We ran SevenNet-0 (machine-learned potential) on B2 PtSc and found that its bulk modulus B is 132 GPa.
When C2HfNb in Fd-3m, No. 227 is calculated with MACE-MPA-0 (machine-learned potential), the bulk modulus B is 305 GPa.
When GeO2 in P4_12_12, No. 92 is calculated with PET-MAD-S 1.6 (machine-learned potential), the bulk modulus B is 19 GPa. As measured, GeO2 (rutile, P42/mnm) has a bulk modulus of 257.6 GPa (ultrasonics).
We ran CHGNet 0.3.0 (machine-learned potential) on Fe2O6PbTi in R3, No. 146 and found that its bulk modulus B is 135 GPa.
We ran MACE-MPA-0 (machine-learned potential) on C2NbSi in R3m, No. 160 and found that its bulk modulus B is 157 GPa.
We ran MACE-MPA-0+D3(BJ) (machine-learned potential) on Al4TeSe2S in P3m1 and found that its bulk modulus B is 28 GPa.
We ran MACE-MPA-0 (machine-learned potential) on O6Pb2SnTi in I4mm, No. 107 and found that its bulk modulus B is 76 GPa.
We ran SevenNet-l3i5 (machine-learned potential) on B2AlP3 in Imm2 and found that its bulk modulus B is 152 GPa.
When cubic CsGeCl3 in Pm-3m is calculated with AM05, the bulk modulus B is 28 GPa.
We ran DFT (PBEsol) on SnTe in R3m, No. 160 and found that its bulk modulus B is 49 GPa. As measured, SnTe (cubic, Fm-3m) has a bulk modulus of 43.3 GPa (single crystal, 250 K, from single-crystal elastic constants).
We ran SevenNet-0 (machine-learned potential) on BaFeO5Y2 in Immm, No. 71 and found that its bulk modulus B is 109 GPa.
When Ge2Ru6Si in P-6, No. 174 is calculated with PET-OMat-S (machine-learned potential), the bulk modulus B is 214 GPa.